Computed values

| compound | space group | case | functional | result |
|---|---|---|---|---|
| copper magnesium nickel oxide CuMgNi3O5 | C2, monoclinic | - | r2SCAN meta-GGA | maximum local moment m<sub>max</sub> 1.60 μ_B; magnetic polarization J 0.00 T; FM stabilisation energy against the most favourable competing order -114 meV per magnetic atom |
| Pt<sub>2</sub>MgLi | No. 123 | spin polarization neglected | r2SCAN meta-GGA | volume per atom 14 Å^3/atom |
| LaAu3O6 | P-3m1 | - | r2SCAN meta-GGA | magnetization M 0.0 μB per atom |
| ThXeO<sub>4</sub>F<sub>4</sub> | No. 216 | - | DD-r2SCANH with spin-orbit coupling | minimum direct energy gap less the fundamental gap with the dielectric-dependent hybrid DD-r²SCANH 0.05 eV |